First-principles data

[PBEsol on r2SCAN+rVV10 geometries] a free-standing (101) film of 8 cation layers cut from polar orthorhombic (Pca21) ZrO2, polar axis c, 1×2 cell, with 3 × (F⁻ added on the positive face and O replaced by F on the negative face) per 74 Å² cell (remark: not checked against measurements; includes the effect of the field from its faces' net charge): excess energy per surface area (mean of both faces, relative to the crystal and free HF and H2O at 0 K) = 0.762 J/m², energy relative to the bulk monoclinic (P21/c) phase and free HF and H2O at 0 K = 272.8 meV per cation, energy change from the bare film (per pair of charges put on the faces, taking up HF and giving off H2O, negative if favorable) = -3.153 eV
[r2SCAN on r2SCAN+rVV10 geometries] free-standing (101) slab of polar orthorhombic (Pca21) HfO2 with 3 cation layers, bulk P ∥ c, clean slab, +/− faces set by P as cut (remark: not checked against measurements; the film left that phase as it relaxed, and what it became depends on the search): excess energy per surface area (mean of both faces, relative to the crystal) = 1.739 J/m², energy relative to the bulk monoclinic (P21/c) phase = 1378.4 meV per cation, vacuum level at the polarization's positive face minus that at its negative face = 0.00 eV
[r2SCAN on r2SCAN+rVV10 geometries] free-standing (101) slab of polar orthorhombic (Pca21) Hf0.5Zr0.5O2 with 6 cation layers, clean slab, c as the polar axis, Hf layers alternating with Zr layers (remark: not checked against measurements; includes the effect of the field from its faces' net charge): excess energy per surface area (mean of both faces, relative to the crystal) = 1.864 J/m², energy relative to the bulk monoclinic (P21/c) phase = 768.2 meV per cation